Task: estimate the PBEsol result for Si substituting for Al at the Σ3 (111)[1-10] symmetric tilt grain boundary in NiAl with the CsCl structure (0.57 nm² per solute atom) (remark: not checked against measurements).
Answer: solute segregation energy to the energetically preferred site from a substitutional site in bulk NiAl (negative if bound) -0.15 eV

Task: estimate the rev-vdW-DF2 result for adsorbed SiH3 on Mo(110) with preadsorbed N(CH3)2 at 4.5 per nm² (slab cell with a surface area of 1.12 nm²) (remark: the layer rearranges into a higher form than its reference, and a lower one may exist).
Answer: adsorbate net charge from Bader charge analysis -0.57 e, Δφ on adsorption 0.10 eV and highest adsorbate normal-mode frequency (harmonic approximation) 2043 cm^-1

Q: What does LAK + Boltzmann transport with a constant mean free path give for ZnNi3B2 in C2/m, #12 (crystal structure from r²SCAN, cell edges b, c, a in order of increasing length) (remark: not checked against measurements)?
A: The transverse orbital magnetoresistance Δρ/ρ at Bλ = 100 T nm (averaged over three axes) is 1.2 %, the transverse orbital magnetoresistance Δρ/ρ at Bλ = 1000 T nm (averaged over three axes) is 36 %, the longitudinal orbital magnetoresistance Δρ/ρ at Bℓ = 100 T nm, averaged over three axes is 0.69 % and the longitudinal orbital magnetoresistance Δρ/ρ at Bℓ = 1000 T nm, averaged over three axes is 19 %.

Q: What does HISS give for O vacancy near the amorphous Al2O3/amorphous InGaZnO4 interface (1.6 Å from interface 2 on the amorphous InGaZnO4 side) (remark: one site in one model; one charge is only metastable; the glass itself may hold the carrier; includes a wider rearrangement of the stack; a lower structure may be missing; the same calculation in HSE06 missed its lab check)?
A: The Fermi level above the amorphous InGaZnO4 VBM at which charge states +2 and +1 have equal formation energy is 3.93 eV.

Task: estimate the ωB97X-D3(BJ) result for gaseous SnHEt⁻ (doublet, anion of: ethylhydridotin).
Answer: center-to-ligand Sn-H separation 1.805 angstrom, center-to-ligand Sn-C separation 2.240 angstrom and C–Sn–H angle 92 °

Q: What does HSE06 give for CdSrGe in Pnma, #62 (relaxed using the r2SCAN functional, b the shortest axis and c the longest) (remark: its Fermi surface is small, so slight doping could change this greatly)?
A: The areal ballistic conductance for transport normal to the (111) plane is 0.0317 ×10¹⁵ S/m².

Task: estimate the B2GP-PLYP-D3(BJ)//ωB97X-D3(BJ) result for the W(CO)(NH3) + CO dissociation channel of the isolated W(CO)2(NH3) molecule (remark: not checked against measurements).
Answer: 0 K bond dissociation energy 2.55 eV

Q: What does r2SCAN+rVV10 give for the reaction Si-N + CH3OH → Si-OCH3 + H-N of one molecule with one Si-N bond in amorphous SiN:H network in which H makes up 20% of the atoms (Si44N62H26 cell) (at one 1.79 Å bond picked for a low transition state, with the attacked Si bonded to 1 H and 3 N, and the leaving N to 1 H and 2 Si at angles of 119° and 126° to the bond, with the molecule beside it, before it reacts) (remark: the glass is a bond-switching model)?
A: The Si–N distance (attacked atom to leaving atom) is 1.80 angstrom, the distance from the molecule-derived O to the attacked Si site is 3.60 angstrom, the O–H distance (O from the molecule, H the transferred atom) is 0.98 angstrom and the d(N_leaving–H_transferred) is 2.53 angstrom.

Task: estimate the PBE0-D3(BJ)/SMD//B3LYP-D4 result for the reaction HF + SiH3(GeH3) → GeH3F + SiH4 in aqueous solution (non-ionized species at 1 mol·L⁻¹ in pure water, solvent not modeled explicitly) (remark: checked against only a few measurements; the continuum hydrates HF too weakly).
Answer: reaction free energy at 25 °C -25.7 kJ/mol

Task: estimate the r2SCAN+rVV10 result for the etch step (*O)2SiF2 + PF3(g) → (*O)SiF3 + *OPF2 (PF3 breaking the Si-O back bond; once the site has reacted with 1 HF) on amorphous SiO2 surface with a coverage of 4.1 OH/nm² (cleavage of the 1.61 Å bond of the Si initially coordinated by F at 1.57 and 1.58 Å and O at 1.60 and 1.61 Å, cell area 1.45 nm²) (remark: one patch of a glass that a learned potential made; one site of one small amorphous model; the surface is metastable, as it has a lower form).
Answer: change in outward dipole moment per cell from the initial surface to the adsorbed products -0.07 e Å

Q: What does PBE0-D3(BJ)/SMD//B3LYP-D4 with no outer waters give for the aqueous conversion of [Sn(H2O)5]²⁺ (roughly square pyramidal, singlet) to [Sn(H2O)6]²⁺ (pentagonal pyramidal, singlet) (equation balanced using liquid H2O) (remark: not checked against measurements)?
A: The change in standard Gibbs free energy at 25 °C is 8.4 kJ/mol.

Q: What does DD-PBE0 on HSE06 geometries give for the point defect Ta_i in m-hafnium oxide (charge -2, spin 1/2, about C1 symmetry, nucleus: Hf with 7 O at 2.04 to 2.28 Å, 3.5 Å from the atom with the most spin) (remark: this charge is never the stable one)?
A: The spin-up minus spin-down electron count in the atom's Voronoi cell is 0.022 electrons.

Task: estimate the r2SCAN ΔSCF result for the H_i-O_i complex in zinc-blende SiGe in F-43m, #216 (an ordered alloy, charge -1, atom: Ge with 1 O at 1.83 Å and 3 Si at 2.36 to 2.37 Å, 1.8 Å from the defect) (remark: such values missed their lab check; one k-point can split like atoms by about 0.3 eV; it made Ge-O's shifts about four times too small).
Answer: Ge 2p core-level shift relative to the perfect crystal -0.10 eV

Task: estimate the rev-vdW-DF2//r2SCAN+rVV10 result for the reaction Sc* + Hhfac(g) → Sc(hfac)* + H* (on O) at a top Sc atom (originally bonded to 5 O) on (111)-oriented bixbyite Sc2O3 with a clean surface (1.67 nm² slab cell) (remark: not checked against measurements; a state may be metastable).
Answer: ligand uptake energy (negative = exothermic) -2.31 eV

Q: What does r2SCAN+rVV10 give for a (100) superlattice of rutile TiO2 and SnO2 (1 and 1 cation planes in turn, stress-free, space group Cmm2) (remark: not checked against measurements)?
A: The normalised weight w_O at the valence band edge is 1, the CBM Ti fraction is 0.73, the CBM Sn fraction is 0.14 and the CBM O fraction is 0.13.

Task: estimate the r2SCAN result for the jump of one host W atom into a neighboring W vacancy in W5Si3 in I4/mcm (2.73 Å jump with fractional vector -0.2, 0.2, 0, from the 16k W site to an equivalent one) (remark: not checked against measurements).
Answer: energy barrier Eb 3.10 eV

Task: estimate the r2SCAN result for AgCa in Cmcm, #63 (remark: not checked against measurements).
Answer: area fraction of open FS sheets 100 %

Q: What does B2GP-PLYP-D3(BJ)//ωB97X-D3(BJ) give for gaseous MoH(CO)2⁻ (triplet, anion of: dicarbonylhydridomolybdenum) (remark: a ground state's spin is unsure)?
A: The singlet–triplet electronic energy gap (ES − ET) is -0.16 eV.

Task: estimate the PBEsol + Landauer transport result for the Σ9 (114)[1-10] symmetric tilt grain boundary in L12 Al3Sc (remark: the same calculation in r2SCAN missed its lab check on pure metals' clean boundaries).
Answer: RA 1.66 fΩ m², average reflection probability R 49.0 % and conductance per area from the Landauer formula 0.2957 ×10¹⁵ S/m²

Q: What does r2SCAN give for an O atom (neighbours Ga at 1.91 Å (which has 4 O), Zn at 1.95 Å (4 O), In at 2.15 Å (5 O), In at 2.49 Å (5 O); H at 2.24 Å; 2.24 Å from the defect) at interstitial H (charge 0; as H on metal; nearest metals In at 2.3 Å, In at 2.5 Å, In at 2.6 Å, Ga at 2.7 Å and In at 2.8 Å) in amorphous InGaZnO4 of low density (4.75 g/cm³) (remark: a learned potential made the glass; the structure isn't a minimum in HSE06; this form is never the stable one in HSE06)?
A: The isotropic component of the ¹⁷O hyperfine tensor is -22.2 MHz, the principal ¹⁷O HFCC (smallest in magnitude) is -8.1 MHz, the intermediate-magnitude ¹⁷O A-tensor principal component is -8.2 MHz and the largest-magnitude principal value of the ¹⁷O hyperfine tensor is -50.4 MHz.

Q: What does ωB97X-D3(BJ) give for gaseous GaF2 (name: gallium difluoride)?
A: The harmonic normal-mode frequency no. 1 of 3 counted from the lowest is 182 cm^-1, the harmonic normal-mode frequency no. 2 of 3 counted from the lowest is 645 cm^-1 and the harmonic normal-mode frequency no. 3 of 3 counted from the lowest is 682 cm^-1.

Q: What does scalar-relativistic ωB97M-V give for an isolated pair of neutral Ne and Pt atoms (lowest electronic state found, head-on collision, by centre-of-mass energy) (remark: not checked against measurements; lacks spin-orbit coupling, which matters here)?
A: The r_min(E = 1 eV) is 1.992 angstrom, the r_min(E = 3 eV) is 1.701 angstrom, the r_min(E = 10 eV) is 1.444 angstrom, the r_min(E = 30 eV) is 1.220 angstrom and the r_min(E = 100 eV) is 0.970 angstrom.

Task: estimate the r2SCAN with semicore states result for an O atom (bonded to 1 In and 2 Zn at 1.92 to 2.12 Å) in amorphous indium gallium zinc oxide with an atomic ratio of In:Ga:Zn = 3:1:2 (sample 3, generated by quenching, no defect introduced) (remark: such values missed their lab check; a learned potential made the glass).
Answer: C_Q(¹⁷O) 2.61 MHz

Q: What does r2SCAN (VASP) give for Ge_C at the (111) intrinsic stacking fault in silicon carbide in F-43m, #216 (charge state 0)?
A: The defect relaxation volume away from the fault, in the bulk-like region is 16.6 Å3.